First-principles data

zincblende ZnS, Zn-site Ca (Ca_Zn)
functional: DD-RSH-CAM
distance from the Ca atom to its nearest neighbour, S (charge +2): 2.59 Å
displacement of the Ca atom from the lattice site (charge +2): 1.51 Å
distance from the Ca atom to its nearest neighbour, S (charge 0): 2.57 Å
displacement of the Ca atom from the lattice site (charge 0): 0.07 Å